Simulation summary

Formula & Symmetry & Method & Volume [Å³ per atom] \\
\hline
Mg3ZnO4 & Pm-3m & r2SCAN & 9 \\